When Cl (space group #64) (at a pressure of 3 GPa) is calculated with TASK (remark: doubtful), the hole mass (harmonic mean over directions) is 1.314 m_e.
When YTa7O19 (space group #188) ((0001) plane strained biaxially by +0.5%) is calculated with DFT (PBEsol) (remark: without LO-TO splitting), the top optical phonon is 973 cm-1.
When A-type La2O3 (shear strain of +3.6% between the [0001] and [1-100] directions) is calculated with DFT (PBEsol) (remark: doubtful), the hole mass (harmonic mean over directions) is 1.506 m_e.
When Pd2CdAuZn (space group Cmcm) is calculated with DFT (PBEsol) (remark: without LO-TO splitting), the top optical phonon is 225 cm-1.
We ran DFT (PBEsol) on Pt4P2O9 (space group Pnma) (remark: without LO-TO splitting) and found that its top optical phonon is 1148 cm-1.
We ran rVV10 on C4Cl4S3 (space group #2) and found that its calculated smallest direct gap is 1.575 eV.
When ordered TaW0.5Mo2.5 (space group #139) is calculated with WC, the density of states within about 0.2 eV of the Fermi level is 0.502 states/eV per atom.
When Mg3Cu4In (space group I4/mmm) is calculated with DFT-LDA, the energy of formation is -0.06 eV/atom.
We ran DFT (r2SCAN) on Nb2Co3Si (space group #194) and found that its elastic constant C44 is 96.10 GPa, its Poisson's ratio (Hill average) is 0.281, its longitudinal speed of sound in a polycrystal is 6.983 km/s, its transverse speed of sound in a polycrystal is 3.851 km/s and its elastic Debye temperature is 549.5 K.
When Y3VCo8 (space group #160) is calculated with DFT (r2SCAN) (remark: doubtful), the energy of formation is -0.04 eV/atom.
We ran hybrid DFT (HSE06) on Ac2SeTeF2 (space group #164) and found that its volume is 24.7 Å³/atom.
When SnZrGe2O8 (space group #111) is calculated with DFT (r2SCAN), the calculated band gap is 1.83 eV.
We ran SevenNet-l3i5 (machine-learned potential) on Sc2TeSe (space group R3m) (R3m order with 40% unlike pairs) and found that its volume is 23.1 Å³/atom.
We ran DFT (r2SCAN) on Ni2SSe (space group P42/mcm) and found that its volume is 17.0 Å³/atom.
We ran DFT (r2SCAN) on Pd2Pb (space group #194) and found that its volume is 18.0 Å³/atom.
We ran DFT (PBEsol) on Ba2Mo2NO5 (space group #123) (remark: without LO-TO splitting) and found that its top optical phonon is 664 cm-1.